DFT results

PBE+D3(BJ) gives a neutral Se vacancy in Se in P3121 (27-atom cell) (remark: doubtful: the moment doesn't fit the electron count, so bands are partly filled on this k-mesh) a net μ$_{spin}$ per cell of 0.520 μB and a largest local magnetic moment (spin contribution) of 0.085 μB.

GGA-PBE predicts that ZrGeSi$_2$N$_4$O$_2$ in P1 has a m$_h$* (harmonic average over directions) of 3.043 m₀ and a mixing enthalpy with respect to Cc GeSiN$_2$O and Cc ZrSiN$_2$O of 37.81 meV per atom.

SCAN predicts that S$_{\mathrm{Te}}^{×}$ (site 1 of 2) in Pb$_4$SnS$_2$Te$_3$ in C2/m (30-atom host supercell) has a theoretical widest gap in the density of states around E$_F$ of 0.500 eV and a theoretical gap between the highest occupied and lowest unoccupied levels of 0.500 eV.

GGA-PBE predicts that a (11$\bar{2}$0)-oriented surface of MgZnSe$_2$ (magnesium zinc selenide) in P3m1 (film 8.3 angstroms in thickness) has an ionisation energy of 6.04 eV.

r²SCAN predicts that the (110) surface of HfBiZn in P4/mmm (4.6 Å film) (remark: doubtful: the cells may differ in a second way, such as a distortion that only some of them made, so their differences needn't come from the stated change) has an E$_{vac}$ − E$_F$ of 4.60 eV.

MACE-MPA-0 (machine-learned potential) gives a (0001)-oriented surface of corundum-type indium oxide in R$\bar{3}$c (film 9.8 angstroms in thickness) a surface energy per unit area of 1.13 J m-2.

LDA predicts that Hf2Zr4C3N3 in C2/m has a density of states within about 0.4 eV of the Fermi energy of 0.268 states/eV per atom and a mixing enthalpy with respect to C2/m Zr$_2$CN and C2/m Hf$_2$CN of 3.411 meV per atom.

GGA-PBEsol gives a (100)-oriented surface of InI (indium(I) iodide) in Cmcm (film 9.5 angstroms in thickness) an ionisation energy of 4.99 eV.

GGA-PBE gives C substituting for N (4-fold site) in Zr3N2O3 in Cmc21 (12.5% C) a lattice constant a of 4.018 angstrom, a b lattice parameter of 10.79 angstrom, a unit-cell parameter c of 10.82 angstrom, an average distance from the dopant site to its 4 nearest neighbors of 2.233 angstrom and a relative change in mean atomic volume of 0.618 %.

revPBE gives a (111)-oriented surface of K$_2$MoCl$_6$ (potassium hexachloromolybdate(IV)) in Fm$\bar{3}$m (film 5.6 angstroms in thickness) a density of states within about 0.2 eV of the Fermi energy of 0.660 states/eV per atom, a degree of spin polarisation around E$_F$ of 100 % and a largest local magnetic moment (spin contribution) of 1.684 μB.

GGA-PBE gives a (11$\bar{2}$0)-oriented surface of TiMoC (titanium molybdenum carbide) in P3m1 (film 4.5 angstroms in thickness) a mean nearest-neighbour distance of 2.042 angstrom, a vertical distance between the film's topmost and bottommost nuclei of 2.996 angstrom and a shortest interatomic distance d$_{min}$ of 2.012 angstrom.

GGA-PBE predicts that Li$_{\mathrm{i}}^{×}$ in monoclinic zirconia (24-atom host supercell) has a largest displacement of a host atom of 0.206 angstrom.